Computed values

According to DFT-r2SCAN, a Ga atom (neighbours O at 1.84, 1.84 and 2.02 Å; nearest metal Zn at 2.78 Å; 2.04 Å from the defect) with the most spin in its sphere at an O vacancy (charge +1; the missing O was bonded to 1 In, 1 Ga and 2 Zn; nearest metals Zn at 1.9 Å, Ga at 2.0 Å, In at 2.5 Å, Zn at 2.9 Å and Ga at 3.7 Å) in a-InGaZnO4 model prepared by cooling at 3 K/ps (remark: not checked against measurements; a learned potential made the glass; this method's Ga and In couplings were 30 to 70% too small in two measured radicals; the isotropic part lacks core polarization; this form is never the stable one in HSE06) has an A_iso(⁶⁹Ga) of 3026 MHz, a ⁶⁹Ga principal HFCC (smallest in magnitude) of 2951 MHz, a principal value of A(⁶⁹Ga) with the second-largest magnitude of 2954 MHz and a largest-magnitude principal value of the ⁶⁹Ga hyperfine tensor of 3173 MHz.

According to DFT-r2SCAN, a Ga atom (neighbours O at 1.84, 1.89, 1.90 and 1.90 Å; nearest metal Ga at 3.18 Å; 4.49 Å from the defect) at an O vacancy (charge +1; the missing O was bonded to 4 Ga; nearest metals Ga at 1.8 Å, Ga at 2.2 Å, Ga at 2.2 Å, Ga at 2.3 Å and Ga at 3.4 Å) in amorphous Ga2O3 (remark: not checked against measurements; a learned potential made the glass; this method's Ga and In couplings were 30 to 70% too small in two measured radicals; the isotropic part lacks core polarization; this form is never the stable one in HSE06) has an A_iso(⁶⁹Ga) of 37.8 MHz, a ⁶⁹Ga principal HFCC (smallest in magnitude) of 36.1 MHz, a principal value of A(⁶⁹Ga) with the second-largest magnitude of 36.7 MHz and a largest-magnitude principal value of the ⁶⁹Ga hyperfine tensor of 40.6 MHz.

According to LAK on r²SCAN geometries, a Ga atom (neighbours O at 1.80, 1.88 and 1.88 Å; nearest metal Ga at 2.67 Å; 1.84 Å from the defect) with the most spin in its sphere at an O vacancy holding one H (charge 0; as H on metal; the missing O was bonded to 3 Ga; nearest metals Ga at 1.5 Å, Ga at 1.8 Å, Ga at 2.1 Å, Ga at 3.2 Å and Ga at 3.7 Å) in amorphous gallium zinc oxide with an atomic Ga:Zn ratio of 5:1 (remark: not checked against measurements; a learned potential made the glass; the isotropic part lacks core polarization; this form is never the stable one in HSE06) has an A_iso(⁶⁹Ga) of 1651 MHz, a ⁶⁹Ga principal HFCC (smallest in magnitude) of 1575 MHz, a principal value of A(⁶⁹Ga) with the second-largest magnitude of 1576 MHz and a largest-magnitude principal value of the ⁶⁹Ga hyperfine tensor of 1803 MHz.